A slab model of the (101) surface of CaCu4Zn2 intermetallic (thickness t ≈ 8 Å (ordered-cell indices)) was studied in SCAN+rVV10, where its theoretical E_gap equals 0.00 eV.
Within PBEsol+D3, Rb2InBiBr4Cl2 in #1 is found to have a theoretical E_gap of 1.67 eV.
Within HSE06, a (100)-oriented surface of Fe2Al intermetallic in #139 (5.7 Å thick) is found to have a theoretical E_gap of 0.00 eV.
Within rev-vdW-DF2, a (101)-oriented surface of Pt4Au intermetallic in #87 (10.0 Å thick) is found to have a theoretical E_gap of 0.00 eV.
A 2D form of TiS5 (titanium sulfide) in #63 (2 layers thick) was studied in r²SCAN+D3(BJ), where its theoretical E_gap equals 0.00 eV.
Within HSE12s, the (101) surface of FeAuZn in P4/nmm (11.3 Å film) is found to have a theoretical E_gap of 0.00 eV.
A (110)-oriented surface of Pd2B (palladium boride) in #58 (3.5 Å thick) was studied in PBEsol, where its theoretical E_gap equals 0.00 eV.
Within LDA, a (110)-oriented surface of Y5PtAu4 intermetallic in #123 (10.0 Å thick) is found to have a theoretical E_gap of 0.00 eV.
Within PBEsol, Li3SmBi2 intermetallic in #164 is found to have a theoretical E_gap of 0.00 eV.
A (010)-oriented surface of W6Mo intermetallic in #69 (8.9 Å thick) was studied in r²SCAN, where its theoretical E_gap equals 0.00 eV.
Within HSE06, the (001) surface of NbNiGe in I4/mmm (12.9 Å film) is found to have a theoretical E_gap of 0.00 eV.
Within r²SCAN, Li2Ta5NbO16 (lithium tantalum niobium oxide) in #7 is found to have a theoretical E_gap of 4.10 eV.
Within HSE12s, a slab model of the (11-20) surface of In4P3Sb (approx. thickness: 11 Å, orientation: {110} (parent cubic basis)) is found to have a theoretical E_gap of 1.19 eV.
Within r²SCAN, TaNb2Mo3 intermetallic in #123 is found to have a theoretical E_gap of 0.00 eV.
ZnBi2O4 (zinc bismuth oxide) in #12 was studied in HSE06, where its theoretical E_gap equals 3.11 eV.
Cs2ThH2S4 (110) in #2 (6.5 Å thick) was studied in HSE06, where its theoretical E_gap equals 3.46 eV.
Within HISS, GaAl3P3As (11-20) in #156 (3.9 Å thick) is found to have a theoretical E_gap of 3.14 eV.
A (11-20)-oriented surface of Sc2Au4ZnGa intermetallic in #166 (4.6 Å thick) was studied in HISS, where its theoretical E_gap equals 0.00 eV.
Within HSEsol, ullmannite-type IrSbSe is found to have a theoretical E_gap of 1.90 eV.
Within r²SCAN+rVV10, the (110) surface of MgLaNiAl in Cmc21 (11.9 Å film) is found to have a theoretical E_gap of 0.00 eV.
Within HSE06, a (100)-oriented surface of Pt2Pd3Zn2 intermetallic in #12 (4.4 Å thick) is found to have a theoretical E_gap of 0.00 eV.
Within HSE06, a (100)-oriented surface of YPdAuAg intermetallic in #119 (8.3 Å thick) is found to have a theoretical E_gap of 0.00 eV.
Within HSE06, Cd2Hg3S3Se2 (010) in #44 (8.5 Å thick) is found to have a theoretical E_gap of 1.61 eV.
Within HSE06, a (001)-oriented surface of HfGaAl intermetallic in #129 (20.9 Å thick) is found to have a theoretical E_gap of 0.00 eV.